First-principles data

The (001) face of RhTi3 (Cmcm, no. 63) (film thickness 17.5 Å) was studied in DFT (PBEsol), where its calculated band-gap energy equals 0.0 eV.

Within r2SCAN+D3(BJ), Cl substituting for S (next to 2 Ac, 1 La and 3 Rb) in Rb2AcLaS4 (P2/m) (1 in 16) is found to have a ΔE_sub of 0.6 eV.

Within HSE06 hybrid DFT, Ga substituting for B (6-fold site) in Ta7Ru6B8 (P6/m) (1 in 16) is found to have a density of electronic states g(E) within roughly 0.4 eV on either side of the Fermi level of 0.302 states/eV per atom.

Cd substituting for Li (site 2 of 2) in Li2CaPbCl6 (R3) (1 in 8) was studied in MS0, where its total magnetization of the cell equals 0.998 μB and its maximum local spin moment equals 0.234 μB.

Within HSE06 hybrid DFT, an aluminum substitutional on lead in F3FrPb (Pm-3m, no. 221) (1 in every 7 substituted) is found to have a calculated maximum bandgap in the neighbourhood of the Fermi energy of 4.766 eV and a calculated occupied-unoccupied gap of 0.000 eV.

AlB2-type BaGa2 (P6/mmm) was studied in DFT (PBEsol), where its E_f equals -0.5 eV per atom.

The (001) face of ordered K0.5Na0.5RuO3 (C2/c, no. 15) (film thickness 3.4 Å) was studied in DFT (PBEsol) (remark: not the ground state), where its average distance from each atom to its closest neighbor equals 1.906 Å, its separation of the film's two opposite outermost atomic planes equals 2.366 Å and its smallest interatomic separation equals 1.740 Å.

Within MS-PBEl, the (010) surface of Y7Pd2Se2 (Imm2) (22.7 Å film) is found to have a WF of 3.5 eV.

C2TcU (Pnma, no. 62) was studied in HSEsol, where its calculated band-gap energy equals 0.0 eV.

Within MS-B86bl, a neutral arsenic antisite on the aluminum site in ordered In0.75Al0.25As0.5Sb0.5 (Fmm2, no. 42) (32-atom supercell, elemental reference states) (remark: doubtful: it includes the strain energy of another functional's geometry) is found to have an energy of formation of 1.8 eV.

Within HSE06 hybrid DFT, the (11-20) face of KO2Y (P63/mmc, no. 194) (film thickness 6.9 Å) is found to have a VBM depth below vacuum of 3.9 eV.

Pu4S3OF4 (I-42m) was studied in DFT (PBEsol), where its volume per atom equals 18 A^3/atom.

Within r2SCAN+SOC, the (110) surface of TiAu2Al (Fm-3m) (11.3 Å film) is found to have a density of electronic states g(E) within roughly 0.2 eV on either side of the Fermi level of 0.695 states/eV per atom.

A neutral platinum antisite on the selenium site (site 1 of 4) in ordered PtS0.25SeTe0.75 (Pm, no. 6) (periodic cell with 24 atoms) was studied in r2SCAN+rVV10, where its density of electronic states g(E) within roughly 0.4 eV on either side of the Fermi level equals 0.262 states/eV per atom.

Within r2SCAN meta-GGA, a neutral tin monovacancy (site 2 of 3) in Ir3La2PtSn4 (P-4m2, no. 115) (periodic cell with 30 atoms) is found to have a density of electronic states g(E) within roughly 0.4 eV on either side of the Fermi level of 0.669 states/eV per atom.

A lead substitutional on aluminum in AlFeHfPd (I-4m2, no. 119) (1 in every 8 substituted) was studied in MS1 (remark: doubtful: it includes the strain energy of another functional's geometry), where its ΔE_sub equals 1.6 eV.

A 2D slab of S4SnTe (P2/m, no. 10) (4 layers thick) was studied in DFT-LDA, where its VBM depth below vacuum equals 6.0 eV.

The (001) face of O3PdRa2 (Immm, no. 71) (film thickness 6.7 Å) was studied in HSE06 hybrid DFT, where its CBM depth below vacuum equals 1.3 eV.

The (100) face of Ag2CaS4Sn (I-42m, no. 121) (film thickness 12.2 Å) was studied in HSE06 hybrid DFT, where its VBM depth below vacuum equals 6.4 eV.

A neutral silicon monovacancy in AsRh2SiSr (I4mm, no. 107) (25-atom supercell, elemental reference states) was studied in r2SCAN+SOC (remark: doubtful: it includes the strain energy of another functional's geometry), where its energy of formation equals 2.2 eV.

Within r2SCAN+D3(BJ)-ATM+SOC, the (001) face of Ir5Rh4 (Immm, no. 71) (film thickness 11.4 Å) (remark: doubtful: it includes the strain energy of another functional's geometry) is found to have an E_surf of 3.3 J/m^2.

HfPt2Se3Te3 (Cm) was studied in rVV10, where its density of electronic states g(E) within roughly 0.2 eV on either side of the Fermi level equals 0.276 states/eV per atom.

A neutral oxygen monovacancy (next to 1 Ca and 3 In) in CaClInO2 (C2/m, no. 12) (periodic cell with 30 atoms) was studied in r2SCAN meta-GGA, where its average nearest-neighbor outward relaxation at the defect site equals -0.053 Å and its maximum host-atom displacement Δr_max equals 0.189 Å.

Ca substituting for Mg (site 3 of 3) in Mg5In (C2/m) (1 in 45) was studied in optB88-vdW (remark: doubtful: it includes the strain energy of another functional's geometry), where its ΔE_sub equals -0.4 eV.

Within r2SCAN+rVV10, a neutral nickel monovacancy in Ni2ScSi (P63/mmc, no. 194) (32-atom supercell, elemental reference states) is found to have an energy of formation of 1.5 eV.

A lead substitutional on arsenic in AsFe2PSr (I4mm, no. 107) (1 in every 5 substituted) was studied in HSE06 hybrid DFT, where its ΔE_sub equals 2.7 eV.

Cl substituting for S in a sheet of SrS2O6 (7.14% Cl) was studied in HISS, where its calculated maximum bandgap in the neighbourhood of the Fermi energy equals 3.451 eV, its calculated occupied-unoccupied gap equals 3.451 eV, its total magnetization of the cell equals 1 μB and its maximum local spin moment equals 0.146 μB.

The (110) face of Co4Pt5Zn (P4/mmm, no. 123) (film thickness 5.7 Å) was studied in DFT (PBEsol), where its density of electronic states g(E) within roughly 0.2 eV on either side of the Fermi level equals 1.442 states/eV per atom and its maximum local spin moment equals 2.046 μB.

AgAlSe4Zn2 (Fmm2, no. 42) was studied in HSE06 hybrid DFT, where its lattice parameter a equals 8.251 Å, its unit-cell edge length b equals 8.252 Å, its cell parameter along the c axis equals 11.23 Å, its crystal density equals 5.052 g/cm^3, its average distance from each atom to its closest neighbor equals 2.446 Å and its mean bond length at the Al site for 4-fold coordination equals 2.394 Å.

Within PET-OMat-S (machine-learned potential), ordered Rb0.5Li0.5Br (P4/nmm, no. 129) is found to have a min. optical phonon freq. at Γ (imag. as negative) of 26.29 cm^-1.

Within SCAN+rVV10, AgLi3Lu4Te8 (P-3m1, no. 164) is found to have a mh* (harmonic average over directions) of 0.268 m_e and an energy relative to the composition-weighted average of LiLuTe2 and AgLuTe2 in their P-3m1 forms of 1.705 meV atom⁻¹.

Within OFR2, Mo2W3Al (Cm) is found to have a density of electronic states g(E) within roughly 0.4 eV on either side of the Fermi level of 0.549 states/eV per atom and an energy relative to the composition-weighted average of Mo5Al and W5Al in their C2/m forms of -13.49 meV atom⁻¹.